1. cluster of 5 Mn atoms on a WSe2 monolayer, putative global minimum, unreacted with the surface: rev-vdW-DF2 (remark: the same calculation in r2SCAN+rVV10 missed its lab check) Eb = [n E_adatom/slab − E_cluster/slab − (n − 1) E_slab]/n 1.28 eV, E_detach (one atom to an isolated adatom) 2.14 eV, energy released per atom on forming the adsorbed cluster from free gas-phase atoms (positive if exothermic) 1.73 eV, reaction energy for dissociation into adsorbed fragments of 3 and 2 atoms 2.76 eV
2. Ta_2 on Si(111):CH3, one CH3 per outermost Si atom, putative global minimum, unreacted with the surface: PBEsol (remark: the same calculation in r2SCAN+rVV10 missed its lab check; may include a change of the surface itself; rests on an intact structure that is metastable against reacting with the surface; a lower structure may have been missed) Eb = [n E_adatom/slab − E_cluster/slab − (n − 1) E_slab]/n 3.08 eV, E_detach (one atom to an isolated adatom) 6.16 eV